Computed values

wurtzite HgS [P6_3mc, no. 186], (10-10)-oriented surface, 7.2 Å thick layer; PBEsol; calculated band-gap energy: 0.62 eV [observed: bulk HgS (trigonal): band gap 2.0 eV (approximate value)]
Au2Cu2InSn [I4mm, no. 107], (100)-oriented surface, 6.0 Å thick layer; PBE; calculated band-gap energy: 0.00 eV
RbBiO2 [C2/c], (001) surface, 10.1 Å film; HSE06; calculated band-gap energy: 3.21 eV
ordered Hf0.5Zr0.5O2 [Pc, no. 7], (010)-oriented surface, 15.1 Å thick layer; PBE; calculated band-gap energy: 3.53 eV
KC [Immm, no. 71], (100)-oriented surface, 7.0 Å thick layer; PBE+D3; calculated band-gap energy: 2.92 eV
In2GaAl2As5 [R3m], (11-20) surface, 4.1 Å film; AM05; calculated band-gap energy: 1.78 eV
YbSi [Cmcm, no. 63], (001)-oriented surface, 7.7 Å thick layer; r2SCAN+rVV10 (remark: 4f levels left out); calculated band-gap energy: 0.00 eV
TlSe [P63/mmc], (10-10) surface, 4.5 Å film; PBE; calculated band-gap energy: 0.00 eV [observed: bulk TlSe (I4/mcm): band gap 0.74 eV (298 K)]